Computed values

When CdSnSeTe (space group R3m, no. 160) (cell parameters taken from CdZnSeTe) is calculated with DFT (LDA) (remark: doubtful: a control may not isolate what it is meant to, or may not be quite as described), the density of states within about 0.2 eV of the Fermi energy is 0.545 states/eV per atom and the average v_F is 5.508 10⁵ m/s.
We ran DFT (r2SCAN) on Zr3HfN2 (space group Amm2, no. 38) (cell parameters taken from Zr3TiN2) and found that its density of states within about 0.2 eV of the Fermi energy is 0.436 states/eV per atom, its direction-averaged Drude plasma frequency is 4.081 eV and its direction-averaged resistivity scaling figure of merit (ρ_0λ) is 14.53 10⁻¹⁶ Ω m².
When Pt2CuAl6 (space group P-3m1, no. 164) is calculated with TM, the density of states within about 0.2 eV of the Fermi energy is 0.340 states/eV per atom.
We ran hybrid DFT (HSE06) on Zr3Ti3Al2Si (space group P-62m) and found that its density of states within about 0.2 eV of the Fermi energy is 0.696 states/eV per atom.
When B1 ZrC (uniaxially strained by -2% along [111]) is calculated with rSCAN, the density of states within about 0.2 eV of the Fermi energy is 0.134 states/eV per atom, the strain energy per atom is 6.645 meV per atom and the longitudinal stress in uniaxial tension (+) or compression (−) is -8.099 GPa.
When GeSi7 (space group R3, no. 146) is calculated with DFT-PBEsol, the density of states within about 0.2 eV of the Fermi energy is 0.150 states/eV per atom.
When ZrV2Mo3 (space group Cmmm, no. 65) is calculated with optB86b-vdW, the density of states within about 0.2 eV of the Fermi energy is 0.998 states/eV per atom.
We ran DFT (LDA) on BaSrPt (space group I4mm, no. 107) and found that its density of states within about 0.2 eV of the Fermi energy is 0.648 states/eV per atom.
When CoAl (space group P6/mmm) is calculated with r²SCAN+SOC, the density of states within about 0.2 eV of the Fermi energy is 0.772 states/eV per atom, the largest on-site spin moment is 1.404 μB and the maximum absolute local orbital moment is 0.058 μB.
We ran TPSS on Hf2VAu (space group P4/mmm, no. 123) and found that its density of states within about 0.2 eV of the Fermi energy is 1.106 states/eV per atom and its average v_F is 3.142 10⁵ m/s.
We ran DFT-PBEsol on WMoRuPt (space group Ama2, no. 40) and found that its density of states within about 0.2 eV of the Fermi energy is 0.722 states/eV per atom.
We ran DFT (r2SCAN) on Ta3Cr (space group P4/mmm, no. 123) (under biaxial strain of +2% in the (100) plane, other dimensions fixed) and found that its density of states within about 0.2 eV of the Fermi energy is 1.232 states/eV per atom, its average v_F is 4.108 10⁵ m/s, its strain energy per atom is 17.26 meV per atom and its direction-averaged in-plane stress σ_ip (positive for tension) is 8.209 GPa.